At the HISS level, a regular N atom (as a self-trapping site) near the interface of SiO2 on Si3N4 (interface 1, depth 3.1 Å into a-Si₃N₄, 3 silicon neighbors) (remark: one site in one model; the glass itself may hold the carrier; the same calculation in HSE06 missed its lab check) shows a Fermi level above the amorphous Si₃N₄ VBM at which charge states -1 and -2 have equal formation energy of 4.51 eV.

According to HSE06 hybrid DFT, an N vacancy near the interface of Si3N4 on GaN(1-100) (5.2 Å into the amorphous Si3N4 from interface 2, at a site bonded to 3 Si) (remark: one site in one model; a metastable level; its rebonding leaves an atom further out short of a bond; this method missed its lab check) has a Fermi level above the amorphous Si₃N₄ VBM at which charge states +2 and +1 have equal formation energy of 1.33 eV and a conduction band minimum of amorphous Si₃N₄ minus the (+2/+1) charge transition level of 3.11 eV.